formula; case; functional; remark; result
amorphous In-Ga oxide (In:Ga = 3:1); O atom (bonded to 3 In at 2.05 to 2.18 Å), defect-free, quenched sample 8; LAK on r2SCAN geometries; "such values missed their lab check; a learned potential made the glass"; oxygen-17 quadrupolar coupling C_Q 4.93 MHz
wurtzite Zn0.67Mg0.33O(0001) capacitor with short-circuited Cu(111) electrodes; single-domain film of 8 cation layers, minority cations ordered in zigzag chains, sharp interfaces, fcc Cu electrodes strained to the film lattice; LDA on r2SCAN+rVV10 geometries; "not checked against measurements; a band edge is near the Fermi level in r2SCAN+rVV10, so carriers may spill into the film"; out-of-plane electric field in the film (negative when opposite to the polarization) 1.5 MV/cm